Crystal & Space group & Functional & Remark & ΔHf [eV/atom] \\
\hline
Lu8C3N & R-3m & PET-MAD-S 1.6 (machine-learned potential) & - & -0.7 \\
hafnium niobium silicide (HfNb2Si2) & P4/mbm & WC & doubtful: it includes the strain energy of another functional's geometry & -0.8 \\
yttrium scandium aluminum nitride (YSc3Al2N6) & Cm & DFT (LDA) & doubtful: it includes the strain energy of another functional's geometry & -2.1 \\
Cu2SiSe3 & Cmc21 & vdW-DF3-opt1 & doubtful: it includes the strain energy of another functional's geometry & -0.2 \\